Computed values

r2SCAN run on YAuZnIn (F-43m, cubic) finished: formation enthalpy = -0.59 eV per atom
PBEsol run on TiNiSi4 (R-3m, rhombohedral) finished: formation enthalpy = -0.43 eV per atom
rVV10 run on 1T-SnSe2 (remark: doubtful: it relaxed to a cell whose proportions differ from the given one's by over 8%) finished: formation enthalpy = -0.30 eV per atom; vs expt.: formation enthalpy = -0.4308 eV/atom (298 K)
r2SCAN run on BaSm2O3 (P-3m1, trigonal) finished: formation enthalpy = -2.98 eV per atom
optB86b-vdW run on Sr6AuN (C2/m, monoclinic) (remark: doubtful: it includes the strain energy of another functional's geometry) finished: formation enthalpy = -0.42 eV per atom
r2SCAN run on NaBiOTe (P4/nmm, tetragonal) finished: formation enthalpy = -0.87 eV per atom
r2SCAN run on WRh2Al3 (P4/mmm, tetragonal) finished: formation enthalpy = -0.70 eV per atom
PBEsol run on Sc4S3O3 (C2) finished: formation enthalpy = -2.72 eV per atom
r2SCAN run on KRb3Sr4Bi2As2 (Imm2) finished: formation enthalpy = -0.91 eV per atom
PBEsol run on HfVNi2Ge4 (P4mm, tetragonal) finished: formation enthalpy = -0.42 eV per atom
r2SCAN run on Ga2Al2P3Sb (R3m) finished: formation enthalpy = -0.45 eV per atom
rev-vdW-DF2 run on ordered ScAl0.5Ga0.5 (P4/mmm, tetragonal) finished: formation enthalpy = -0.53 eV per atom